First-principles data

GeSi7 [Pmn21], neutral silicon vacancy (site 7 of 7), 32-atom cell, Si-rich
functional: DFT-LDA
remark: doubtful: it includes the strain energy of another functional's geometry
energy of formation: 2.8 eV

Ir3La2PtSn4 [P-4m2], neutral iridium vacancy (5-fold site), 30-atom cell, from the pure elements
functional: r2SCAN+SOC
remark: doubtful: it includes the strain energy of another functional's geometry
energy of formation: 1.0 eV

Al2AsGa2P3 [Pm], neutral phosphorus vacancy (site 3 of 3), 32-atom cell, from the pure elements
functional: HSE06 hybrid DFT
remark: doubtful: it includes the strain energy of another functional's geometry
energy of formation: 4.3 eV

Ge3Si4C3 [Cm], neutral Si vacancy (next to 2 C), 30-atom cell, from the pure elements
functional: DFT (PBEsol)
remark: doubtful: two programs disagree under PBEsol
energy of formation: -0.3 eV

TiFe4Zn [F-43m], neutral Fe-on-Zn antisite, 24-atom cell, from the pure elements
functional: DFT-LDA
remark: doubtful: it includes the strain energy of another functional's geometry
energy of formation: 0.2 eV

NbRhRuSc [F-43m], neutral antisite ruthenium on the scandium sublattice, 32-atom cell, from the pure elements
functional: PET-OMat-S (machine-learned potential)
energy of formation: 1.8 eV

orthorhombic perovskite barium titanate, neutral antisite titanium on the barium sublattice, 30-atom cell, from the pure elements
functional: DFT (PBEsol)
remark: doubtful
energy of formation: 3.2 eV

CuNiY [Pmma], neutral antisite yttrium on the copper sublattice, 24-atom cell, from the pure elements
functional: SevenNet-0 (machine-learned potential)
remark: doubtful: it relaxed to a cell whose proportions differ from the given one's by over 8%
energy of formation: 1.1 eV

AlIn2P3 [P21], neutral phosphorus vacancy (next to 3 Al and 1 In), 24-atom cell, from the pure elements
functional: DFT-LDA
remark: doubtful: it includes the strain energy of another functional's geometry
energy of formation: 3.6 eV

C3Si2Ta [Cm], neutral antisite tantalum on the silicon sublattice (site 3 of 4), 36-atom cell, from the pure elements
functional: DFT (PBEsol)
energy of formation: 1.3 eV

Hg4SiSe6 [Cc], neutral Se vacancy (site 4 of 6), 44-atom cell, from the pure elements
functional: MACE-MPA-0 (machine-learned potential)
energy of formation: 1.0 eV

HfZrSe2Te2 [Pm], neutral Se-on-Te antisite (site 1 of 4), 24-atom cell, from the pure elements
functional: r2SCAN+D3(BJ)
energy of formation: -0.8 eV

CoHfMoTi [F-43m], neutral titanium vacancy, 32-atom cell, from the pure elements
functional: r2SCAN meta-GGA
remark: doubtful: the cells may be in different spin or electronic states, so their differences needn't come from the stated change
energy of formation: 4.3 eV

NiCu5 [Amm2], neutral Cu vacancy (site 3 of 5), 36-atom cell, Ni-rich
functional: SevenNet-l3i5 (machine-learned potential)
energy of formation: 1.0 eV

Pd2SbTe3 [P-3], neutral tellurium self-interstitial, 36-atom cell, from the pure elements
functional: SCAN
remark: doubtful: it includes the strain energy of another functional's geometry
energy of formation: 1.4 eV

As5Ga7PSb [Cm], neutral antisite gallium on the arsenic sublattice (site 3 of 5), 42-atom cell, from the pure elements
functional: HSE06 hybrid DFT
remark: doubtful: it includes the strain energy of another functional's geometry
energy of formation: 2.8 eV

Cu3Mg2Zn [P63/mmc], neutral antisite magnesium on the zinc sublattice, 36-atom cell, from the pure elements
functional: DFT-LDA
remark: doubtful: it includes the strain energy of another functional's geometry
energy of formation: 0.6 eV

Ir2Lu2O7 pyrochlore, neutral oxygen vacancy (next to 2 Ir), 44-atom cell, from the pure elements
functional: MACE-MPA-0 (machine-learned potential)
energy of formation: 2.7 eV

cupric oxide [P42/mmc], neutral oxygen vacancy, under +1.5% of biaxial strain in the (001) plane, 32-atom cell, Cu-rich
functional: PET-OMat-S (machine-learned potential)
energy of formation: 0.7 eV

Cu2IrNiSc4 [R-3m], neutral iridium vacancy, 32-atom cell, from the pure elements
functional: r2SCAN+SOC
remark: doubtful: it includes the strain energy of another functional's geometry
energy of formation: 3.0 eV

Cd3Hg3SeTe5 [P3m1], neutral selenium self-interstitial, 36-atom cell, from the pure elements
functional: DFT (PBEsol)
energy of formation: 0.8 eV

RhSbZn [F-43m], neutral antimony vacancy, 24-atom cell, from the pure elements
functional: rMS-RPBEl
remark: doubtful: it includes the strain energy of another functional's geometry
energy of formation: 2.8 eV

CoSiTa4 [P4/mcc], neutral tantalum vacancy, 24-atom cell, from the pure elements
functional: r2SCAN meta-GGA
energy of formation: 3.9 eV

TiNbCAs [P-3m1], neutral Nb-on-As antisite, 32-atom cell, from the pure elements
functional: optB88-vdW
remark: doubtful: it includes the strain energy of another functional's geometry
energy of formation: 3.8 eV